the gas-phase dissociation HfMe3 → HfMe2 + CH3 was studied in ωB97M-V//ωB97X-D3(BJ) (remark: not checked against measurements; the spin-orbit correction may lower a closed shell slightly too much), where its D_0 equals 3.06 eV.

Within ωB97M-V//ωB97X-D3(BJ), the gas-phase dissociation SbH2(vinyl) → SbH(vinyl) + H (remark: not checked against measurements) is found to have a D_0 of 2.71 eV.

Within B2GP-PLYP-D3(BJ)//ωB97X-D3(BJ), the gas-phase dissociation HfF2(OH) → HfF(OH) + F (remark: not checked against measurements) is found to have a D_0 of 6.66 eV.

the gas-phase dissociation Ru(EtCp)Et(CO)2 → Ru(EtCp)(CO)2 + C2H5 was studied in r²SCAN-D4//ωB97X-D3(BJ) (remark: not checked against measurements), where its D_0 equals 2.01 eV.

BCl2(OH) → BCl2 + OH (gas phase) was studied in ωB97M-V//ωB97X-D3(BJ) (remark: not checked against measurements), where its D_0 equals 6.37 eV.

the gas-phase dissociation ZnMe(hfac) → Zn(hfac) + CH3 (hfac: hexafluoroacetylacetonato) was studied in B2GP-PLYP-D3(BJ)//ωB97X-D3(BJ) (remark: not checked against measurements), where its D_0 equals 3.09 eV.

Mo(CO)3(NH3) → Mo(CO)3 + NH3 (gas phase) was studied in PBE0-D3(BJ)//ωB97X-D3(BJ) (remark: not checked against measurements), where its D_0 equals 1.29 eV.

Within ωB97M-V//ωB97X-D3(BJ), the gas-phase dissociation SiMe2(SiMe3) → SiMe2 + SiMe3 (remark: not checked against measurements) is found to have a D_0 of 2.26 eV.

SbCl2(SH) → SbCl2 + SH (gas phase) was studied in CCSD(T)//ωB97X-D3(BJ) (remark: not checked against measurements), where its D_0 equals 2.57 eV.

Within r²SCAN-D4//ωB97X-D3(BJ), the RhOBr + Br channel of gas-phase RhOBr2 dissociation (remark: not checked against measurements) is found to have a D_0 of 2.79 eV.

Within r²SCAN-D4//ωB97X-D3(BJ), NSi2H6 → SiH3N + SiH3 (gas phase) (parent molecule: disilylaminyl radical) (remark: not checked against measurements) is found to have a D_0 of 3.94 eV.

Within r²SCAN-D4//ωB97X-D3(BJ), the VO + Cl channel of gas-phase VOCl dissociation (remark: not checked against measurements) is found to have a D_0 of 4.28 eV.